Simulation summary

Compound & Space group & Method & Cell volume per atom [Å3/atom] \\
\hline
Ga2AlB2As5 & R3m, No. 160 & GGA-PBEsol & 18.9 \\
Hg2Zn3S4Te & Cm & PET-OMAD-S (machine-learned potential) & 23.3 \\